| compound | space group | method | remark | top zone-centre optical mode [1/cm] |
|---|---|---|---|---|
| MnCoAl | P4/nmm | PBEsol | without LO-TO splitting | 361 |
| dihafnium sulfide | P63/mmc | SevenNet-l3i5 (machine-learned potential) | without LO-TO splitting | 327 |